PbCePuO2 in I4mm / r²SCAN / Fermi-level density of states g(E$_F$) in the presence of SOC: 0.57 per eV per atom
KGdCuO$_3$ in C2/m / r²SCAN / electron DOS effective mass: 11 m₀ / N$_c$ at 300 K: 9.4e+20 per cm³ / energy separation to the next conduction band of the same spin: 0.00 eV / hole effective mass: 0.93 m₀ / density-of-states mass m$_d$* for holes: 5.6 m₀ / effective DOS N$_v$ (T = 300 K): 3.3e+20 per cm³
C22H26N4O4 in P-1 / r2SCAN+rVV10 / first-order pressure coefficient of the electronic gap: -63.4 meV/GPa / calculated V(dE_g/dV): 0.63 eV / calculated direct-gap volume deformation potential a$_V$: 0.17 eV / K: 9.9 GPa
MnCoCuZn in F$\bar{4}$3m / r²SCAN / average Bader volume per Mn atom: 11.3 Å3 / average Bader volume per Co atom: 12.9 Å3 / average Bader volume per Cu atom: 13.0 Å3 / average Bader volume per Zn atom: 12.0 Å3
Li$_3$Ce$_3$HfS$_8$ in R$\bar{3}$m / r²SCAN / nearest-neighbour Hf–S distance: 2.57 Å / nearest-neighbour Li–S distance: 2.73 Å / nearest-neighbour Ce–S distance: 2.81 Å
Ag$_2$CoF$_5$ in Pbam / r2SCAN+U+rVV10 / shear modulus: 23.4 GPa / Young's modulus: 64.2 GPa / ν: 0.37 / calculated density: 6.37 g/cm^3 / K: 78.3 GPa / universal anisotropy index (5G_V/G$_R$ + K$_V$/K$_R$ − 6): 0.48
Zr$_6$SiBi$_2$ in P$\bar{6}$2m / r²SCAN / number of electrons in occupied 6p states per Bi atom: 3.6 / occupied Bi 6p band centre relative to E$_F$: -3.82 eV
MgPd$_4$Ga$_3$ in R3 / r²SCAN / average Bader volume per Mg atom: 5.3 Å3 / average Bader volume per Pd atom: 18.7 Å3 / average Bader volume per Ga atom: 13.3 Å3
Sr5Ca3 in Cmmm / r²SCAN / V/N: 51.4 Å3/atom
Ta$_2$V$_3$B$_2$ in C2/m / r²SCAN / abs. cross section per particle volume (small sphere in water, 400–700 nm): 11 μm²/μm³ / abs. cross section per particle volume (small sphere in water, 700–1350 nm): 4.8 μm²/μm³
Na$_2$TlPuCl$_8$ in P2/m / r2SCAN+U / V$_{zz}$ at the Na nucleus: 0.38 ×10²¹ V/m² / EFG asymmetry parameter η at the Na site: 0.05 / abs(C$_Q$) for Na: 0.968 MHz / frequency of the uppermost Na NQR line: 0.484 MHz / V$_{zz}$ at the Tl nucleus: -21.9 ×10²¹ V/m² / EFG asymmetry parameter η at the Tl site: 0.37
U$_4$RhGa$_{12}$ in Im$\bar{3}$m / r²SCAN (remark: metallic, and in good metals electrons carry most of the heat) / bulk/shear modulus ratio: 1.35 / longitudinal acoustic velocity: 4.46 km/s / transverse sound velocity: 2.72 km/s / average sound velocity: 3.00 km/s / characteristic Debye temperature Θ: 337 K / κ$_L$,min: 0.78 W/m·K
Ni2SnGe in P-6m2 / r²SCAN / lightness (L*): 81 / CIELAB a*: -6 / CIE b*: 9 / C* (CIELAB color): 11
Pd$_{12}$Cu$_6$Sn in R$\bar{3}$ / r²SCAN / D(E$_F$): 0.54 per eV per atom
BaSnOS in Pbcm / r2SCAN+rVV10 shifted to the HSE06 gap / RI at 589 nm (along a): 2.35 / index of refraction along b at a wavelength of 589 nm: 2.50 / refractive index along the c axis at 589 nm: 2.38
Zn$_2$NI in Pnma / r²SCAN / elastic stiffness constant C$_{44}$: 24.4 GPa / elastic stiffness constant C$_{55}$: 39.0 GPa / elastic stiffness constant C$_{66}$: 15.1 GPa
RbTlGe$_2$F$_6$ in C2/c / r²SCAN / V/N: 20.4 Å3/atom
CaMg$_4$Zn$_2$ in P4$_2$/mnm / r²SCAN / elastic stiffness constant C$_{11}$: 57.2 GPa / elastic stiffness constant C$_{12}$: 33.4 GPa / elastic stiffness constant C$_{13}$: 32.2 GPa / elastic stiffness constant C$_{33}$: 70.7 GPa / elastic stiffness constant C$_{44}$: 28.5 GPa / elastic stiffness constant C$_{66}$: 22.4 GPa
CsMo$_3$Br$_3$Cl$_4$ in P$\bar{3}$1c / r2SCAN+U+rVV10 / number of electrons in occupied 5p states per Cs atom: 6.0 / occupied Cs 5p band center relative to the valence band maximum: -7.03 eV / number of electrons in occupied 4d states per Mo atom: 5.0 / occupied Mo 4d band center relative to the valence band maximum: -2.16 eV / number of electrons in occupied 4p states per Br atom: 5.5 / occupied Br 4p band center relative to the valence band maximum: -1.22 eV
C3H7O8Yb in P-1 / r2SCAN+rVV10 / electron DOS effective mass: 20 m₀ / N$_c$ at 300 K: 2.2e+21 per cm³ / energy separation to the next conduction band of the same spin: 0.00 eV / absolute energy difference between the majority- and minority-spin conduction band edges: 4.12 eV / hole effective mass: 47 m₀ / density-of-states mass m$_d$* for holes: 17 m₀
AgPd$_2$AuO$_4$ in P2/m / r²SCAN / bulk/shear modulus ratio: 3.68 / longitudinal acoustic velocity: 4.64 km/s / transverse sound velocity: 2.07 km/s / average sound velocity: 2.34 km/s / characteristic Debye temperature Θ: 295 K / κ$_L$,min: 0.88 W/m·K
NiPt$_3$ in R$\bar{3}$m / r²SCAN / interband contribution to ε$_2$ at 0.5 eV: 101 / interband contribution to ε$_2$ at 0.75 eV: 76 / interband contribution to ε$_2$ at 1 eV: 61 / interband contribution to ε$_2$ at 1.25 eV: 39 / interband contribution to ε$_2$ at 1.5 eV: 27 / interband contribution to ε$_2$ at 2 eV: 21
Co$_2$FeGe in P4/mmm / r²SCAN / real part of the relative permittivity at 633 nm: 5.5 / imaginary permittivity ε″ at 633 nm: 30
ZrNi$_4$Pd in F$\bar{4}$3m / r²SCAN / elastic stiffness constant C$_{11}$: 321 GPa / elastic stiffness constant C$_{12}$: 142 GPa / elastic stiffness constant C$_{44}$: 102 GPa
Zr$_3$Co$_2$AuAl$_3$ in P$\bar{6}$2m / r²SCAN / B$_0$: 140 GPa
Ti$_6$NiAl$_2$ in P$\bar{6}$2m / r²SCAN / abs(C$_Q$) for Al: 10.6 MHz / frequency of the uppermost Al NQR line: 3.17 MHz
Y$_2$Co$_2$Al in Immm / r²SCAN / net magnetization: 0.28 T / spin polarization at the Fermi level: 19 %
Ti$_3$SiN$_4$ in Pm$\bar{3}$m / r²SCAN / real part of the relative permittivity at 633 nm: -12 / imaginary permittivity ε″ at 633 nm: 7.3
Ag$_3$Ga$_3$Al$_2$ in C2/m / r²SCAN / PDOS(E$_F$) of silver 4d orbitals per eV per atom of Ag: 0.050 / PDOS(E$_F$) of gallium 4s orbitals per eV per atom of Ga: 0.097 / PDOS(E$_F$) of gallium 4p orbitals per eV per atom of Ga: 0.30 / PDOS(E$_F$) of aluminum 3p orbitals per eV per atom of Al: 0.29
Bi$_2$MgS$_4$ in C2/m / r²SCAN / first-order pressure coefficient of the electronic gap: -38.6 meV/GPa / calculated V(dE_g/dV): 1.15 eV / calculated direct-gap volume deformation potential a$_V$: 1.51 eV / K: 29.9 GPa
ErYO$_2$(CN$_2$) in P3m1 / r²SCAN / m$_h$ (∥ ab): 2.8 m₀ / m$_h$* along c: 3.6 m₀
Y$_2$Mg$_3$Pd$_4$ in P$\bar{3}$m1 / r²SCAN / average Bader volume per Y atom: 15.2 Å3 / average Bader volume per Mg atom: 7.3 Å3 / average Bader volume per Pd atom: 30.3 Å3